First-principles data

Formula  Functional  Remark  Result
Ca0.5Pb0.5SnO3–La0.5Y0.5Ga0.25Sc0.75O3 heterointerface grown on SrTiO3(001)  a dielectric-dependent hybrid with spin–orbit coupling  this method failed a lab check: barrier for electrons  conduction band lineup (second layer measured from the first layer) 2.111 eV
In0.375Ga0.625As–In0.0625Al0.9375As0.4375P0.5625 heterointerface grown on GaAs(001)  HSE06 with spin–orbit coupling  -  conduction band lineup (second layer measured from the first layer) 0.244 eV; valence band lineup (first layer measured from the second layer) 0.864 eV; calculated E_g(first layer) 0.823 eV; calculated E_g(second layer) 1.932 eV
MgS0.4375Te0.5625–Al0.875Ga0.125P0.0625Sb0.9375 heterointerface grown on GaSb(110)  HSE06 with spin–orbit coupling  this method failed a lab check: barrier for electrons  conduction band lineup (second layer measured from the first layer) 0.168 eV
Hg0.125Zn0.875Se/Ge on Ge(110)  HSE06 with spin–orbit coupling  this method failed a lab check: barrier for electrons  conduction band lineup (second layer measured from the first layer) 0.113 eV
Y0.5Bi0.5InO3/PbTiO3 on PbTiO3(001)  a dielectric-dependent hybrid with spin–orbit coupling  this method failed a lab check: barrier for electrons  conduction band lineup (second layer measured from the first layer) -1.589 eV
PbTiO3–K0.5Ag0.5NbO3 heterointerface grown on PbTiO3(001)  a dielectric-dependent hybrid with spin–orbit coupling  this method failed a lab check: barrier for electrons  conduction band lineup (second layer measured from the first layer) -0.417 eV
BaZr0.5Ti0.5O3–KNbO3 heterointerface grown on BaZr0.5Ti0.5O3(001)  a dielectric-dependent hybrid with spin–orbit coupling  this method failed a lab check: barrier for electrons  conduction band lineup (second layer measured from the first layer) -1.053 eV
GaAs0.8125P0.1875–Ge heterointerface grown on Ge(110)  HSE06 with spin–orbit coupling  this method failed a lab check: barrier for electrons  conduction band lineup (second layer measured from the first layer) -0.080 eV
β-Al0.5In0.5GaO3–β-Al1.5In0.5O3 heterointerface grown on β-Al1.5In0.5O3(010)  a dielectric-dependent hybrid with spin–orbit coupling  -  conduction band lineup (second layer measured from the first layer) 0.930 eV; calculated E_g(first layer) 4.697 eV; calculated E_g(second layer) 6.116 eV
Si0.625Ge0.375–Si heterointerface grown on Si(110)  HSE06 with spin–orbit coupling  -  conduction band lineup (second layer measured from the first layer) -0.081 eV; valence band lineup (first layer measured from the second layer) 0.408 eV; calculated E_g(first layer) 0.795 eV; calculated E_g(second layer) 1.123 eV
GaAs0.5625Sb0.4375/In0.25Ga0.75As0.4375Sb0.5625 on InP(001)  HSE06 with spin–orbit coupling  -  conduction band lineup (second layer measured from the first layer) -0.044 eV; valence band lineup (first layer measured from the second layer) -0.200 eV; calculated E_g(first layer) 0.690 eV; calculated E_g(second layer) 0.447 eV
La0.5Bi0.5Ga0.5Sc0.5O3–SrTiO3 heterointerface grown on SrTiO3(001)  a dielectric-dependent hybrid with spin–orbit coupling  this method failed a lab check: barrier for electrons  conduction band lineup (second layer measured from the first layer) -0.811 eV